| Compound | Symmetry | System | Theory | Remark | Result |
|---|---|---|---|---|---|
| ZrO2 | Pca21 | interstitial Au, in the growth that favours it most, with chemical potentials relative to the elements of 0 eV for Au | r²SCAN with HSE06 band edges | a lower state may be missing; an unsure finite-size correction; not checked against measurements | formation energy with Fermi level at valence band top (charge +4) 0.03 eV |
| gas-phase dissociation Y(iPr-fmd)2 → Y(iPr-fmd) + iPr-fmd | - | iPr-fmd: N,N'-diisopropylformamidinato | B2GP-PLYP-D3(BJ)//ωB97X-D3(BJ) | not checked against measurements | bond dissociation energy at 0 K 4.90 eV |
| amorphous In-Ga-Zn oxide (In:Ga:Zn = 4:2:3) | - | O atom (bonded to 3 In and 1 Zn; 2.64 Å from the defect) at an O vacancy holding one H (charge -1; as H on metal; the missing O was bonded to 3 In; nearest metals In at 1.7 Å, In at 2.1 Å, In at 2.3 Å, Ga at 3.0 Å and Zn at 3.1 Å) | r²SCAN | not checked against measurements; a learned potential made the glass; it may ionize in a larger cell; metals trap two of the electrons, and in HSE06 such forms are almost never as stable as charge +1; without the cell's charged background, about 0.2 eV higher per unit of positive charge; with the core hole its sign may differ | initial-state O 1s binding-energy shift (relative to its element's mean in the defect-free film) -0.42 eV; initial-state O 1s binding-energy shift (relative to the same atom without the defect) -0.26 eV |
| m-Hf$_{0.5}$Zr$_{0.5}$O$_2$ (111) slab in vacuum (P21/c, 5 cation layers) | - | alternately stacked Hf and Zr planes, NH replacing O at a coverage of 4 per 49 Å² cell on each face | r²SCAN+rVV10 | the same calculation in HSE06 missed its lab check; sensitive to the arrangement of H; the k-mesh can miss a band edge | ionisation energy (from the bulk band edge, face with the higher vacuum level) 5.66 eV; ionisation energy (from the bulk band edge, face with the lower vacuum level) 5.63 eV |